First-principles data

HCO coadsorbed with EtCp on Mo(110) (EtCp preadsorbed at 2.3 nm⁻²), in-plane cell area 1.75 nm² by r2SCAN+rVV10//rev-vdW-DF2 (remark: the same calculation in rev-vdW-DF2 missed its lab check on clean surfaces; the clean surface's cell may differ in width) -> change in adsorption energy from the clean surface (positive if weaker) 0.20 eV